DFT results

When TaCo5 (space group Cmmm, #65) is calculated with EAM (force field), the bulk modulus is 197 GPa.
We ran HSE06 on a film with its surfaces parallel to the (110) planes of Hf2ZnIn (~8 Å thick, outermost In replaced by Ga) and found that its work function is 3.8 eV.
We ran optB88-vdW on a two-dimensional structure of TaWS3Te (space group Cm, #8) (1-layer-thick film) and found that its calculated band gap is 0.0 eV.
We ran rVV10 on a two-dimensional structure of TiCo2Se3 (space group P2_1/m, #11) (1-layer-thick film) and found that its work function is 5.0 eV.
We ran r2SCAN on P substituting for S (site 1 of 5) in a sheet of TiSn4S5Se5 (1 in 10) (remark: doubtful) and found that its net spin moment of the cell is 0.333 μB and its largest spin moment on one atom is 0.081 μB.
We ran MACE-MPA-0 (machine-learned potential) on a neutral Au-on-Ag antisite in Au4AgCu2 (space group Pbam) (28-atom cell, from the pure elements) and found that its formation energy is 0.0 eV.
When a (101)-oriented Nb2Pt surface (space group I4/mcm, #140) (t_film = 10.0 Å) is calculated with MACE-MPA-0 (machine-learned potential), the surface energy is 2.0 J/m².
We ran r2SCAN+D3(BJ) on a neutral magnesium interstitial (Mg_i) in Mg14InSn (space group P4/mmm, #123) (relative to the pure elements, supercell of 32 atoms) and found that its formation energy is 2.2 eV.
We ran r2SCAN+D3(BJ)-ATM on Bi substituting for Mg (site 2 of 2) in Mg3HgS4 (space group Pmn21) (1 in 12) (remark: doubtful: it includes the strain energy of another functional's geometry) and found that its substitution energy is 4.2 eV.
When a (10-10)-oriented ZrTaCSn surface (space group P-3m1, #164) (t_film = 11.4 Å) is calculated with r2SCAN, the density of states within about 0.2 eV of the Fermi level is 0.590 states/eV per atom.
When a (100)-oriented CaAu2In2 surface (space group I4/mmm, #139) (t_film = 8.6 Å) is calculated with WC, the work function is 3.9 eV.
When a (110)-oriented Hf3MnN surface (space group Cmcm, #63) (t_film = 9.3 Å) is calculated with PBEsol, the surface energy is 2.3 J/m².
We ran PBEsol on Li2Ga2S2TeSe (space group P1, #1) and found that its volume is 23 Å³ per atom.
We ran N12-SX on a (110)-oriented Rb2TeSe2 surface (space group Cmc2_1, #36) (t_film = 12.7 Å) and found that its calculated band gap is 2.0 eV.
We ran PBEsol on the (010) surface of WPt2 (space group Immm) (9.9 Å film) and found that its density of states within about 0.2 eV of the Fermi level is 0.829 states/eV per atom.
We ran r2SCAN on the (111) surface of Ca2Rh (space group Fm-3m) (11.8 Å film) and found that its work function is 2.6 eV.
When molybdenum at the titanium position (MoTi) in LN-type zinc metatitanate (sublattice concentration 1/8) is calculated with PBEsol, the substitution energy is 4.4 eV.
We ran HSE06 on Ni5Cu6 (space group C2/m) (remark: doubtful: it includes the strain energy of another functional's geometry) and found that its formation energy is 0.1 eV per atom.
We ran SevenNet-0 (machine-learned potential) on a neutral sulfur interstitial (S_i) in Zr2S3 (space group P-31c, #163) (S-rich limit, 40-atom supercell) (remark: doubtful) and found that its formation energy is 1.1 eV.
When a neutral Sc vacancy (site 2 of 2) in ScAuOSe (space group P21) (32-atom cell) is calculated with DD-RSH-CAM, the calculated gap between filled and empty levels is 0.000 eV.
We ran AM05 on NbPdGe (space group P-62m, #189) and found that its density of states within about 0.4 eV of the Fermi level is 0.721 states/eV per atom.
When a neutral La interstitial in Ba2La2ZnW2O12 (space group R-3) (38-atom cell, from the pure elements) is calculated with PBEsol, the formation energy is 2.4 eV.
When Ca2Pd3Pt3Al4 (space group Cmmm) is calculated with PBEsol, the elastic Debye temperature is 357.4 K.
We ran HSE06 on InGaAlSb3 (space group P2, #3) and found that its calculated widest gap near the Fermi level is 0.933 eV and its calculated gap between filled and empty levels is 0.933 eV.